r2SCAN predicts that chlorine incorporated on the tellurium sublattice next to chlorine incorporated on the tellurium sublattice (Cl_Te–Cl_Te) in zinc telluride (ZnTe) [F-43m] has a metastable double donor level (+/2+) above Ev of 1.23 eV. HSE06 gives sulfur incorporated on the oxygen sublattice (S_O) in monoclinic hafnium dioxide [P21/c] a metastable transition level (4+/5+) above Ev of 0.32 eV, a metastable transition level (4+/5+) below Ec of 5.37 eV, a metastable transition level (3+/4+) above Ev of 2.04 eV, a metastable transition level (3+/4+) below Ec of 3.64 eV, a metastable triple donor level (2+/3+) above Ev of 0.88 eV and a metastable triple donor level (2+/3+) below Ec of 4.80 eV. HSE06 gives a silicon antisite on the nitrogen site next to carbon incorporated on the nitrogen sublattice (Si_N–C_N) in beta-silicon nitride (remark: the host may rearrange around C_N–Si_N(+2)) a metastable triple donor level (2+/3+) above Ev of 0.03 eV, a metastable triple donor level (2+/3+) below Ec of 5.74 eV, a metastable double donor level (+/2+) above Ev of 0.89 eV and a metastable double donor level (+/2+) below Ec of 4.88 eV. HSE06 gives arsenic incorporated on the tellurium sublattice next to arsenic incorporated on the tellurium sublattice (As_Te–As_Te) in cubic cadmium telluride (remark: the host may rearrange around As_Te–As_Te(0); a lower state of As_Te–As_Te(+1) may be missing) a metastable donor level (0/+) above Ev of 0.59 eV and a metastable donor level (0/+) below Ec of 0.92 eV.